Simulation summary

compound, case, theory, remark, E_segr vs the solute in its ground-state site in bulk Ir (<0 = bound) [eV]
intergranular diffusion of Cl along the Σ5 (001) twist grain boundary of fcc Ir, -, RPBE, the same calculation in r2SCAN missed its lab check, -2.04
N diffusion along the coincidence interface between Ir (111) and the Ta-terminated (0001) face of WC-type TaN, "matched at 16:13 surface cells, rotated by 13.9°, TaN strained by 2.7% and 2.7%", DFT-PBEsol, the same calculation in r2SCAN missed its lab check; an idealized interface, -3.09
F diffusion along the coherent interface of Ir(111) with Ru(0001), "matched at 1:1 surface cells, rotated by 0°, Ru strained by 0.5% and 0.5%", DFT-PBEsol, the same calculation in r2SCAN missed its lab check; an idealized interface, -0.30
O diffusion along the coincidence interface of Ir(111) with two sheets of graphene, "matched at 13:16 surface cells, rotated by 13.9°, graphene strained by -0.5% and -0.5%", rev-vdW-DF2, the same calculation in r2SCAN missed its lab check; an idealized interface, -3.57